DFT results

* TaCuAl (Amm2, #38), (013) surface: r2SCAN meta-GGA surface energy 2.37 J/m²
* Mn2FeAl3 (P4/mmm): r2SCAN meta-GGA formation energy -0.28 eV per atom
* bismuth orthoborate (BiBO3) (P21/c, #14): r2SCAN meta-GGA calculated band gap 3.66 eV
* Sr2Ir3O8 (C2/m, #12): r2SCAN meta-GGA density 8.02 g/cm³, energy above competing phases 28 meV/atom, cohesive energy 5.28 eV/atom
* SrZn2O3 (Immm, #71): r²SCAN+rVV10 volume 12.2 Å³ per atom
* NbVCl6 (P2/m): r²SCAN+U+rVV10 bulk modulus 21 GPa
* TmFe4B (P6/mmm): r2SCAN meta-GGA bulk modulus 158 GPa
* Nb8Mn (I4/mmm): r2SCAN meta-GGA shear modulus 36 GPa, Young's modulus 100 GPa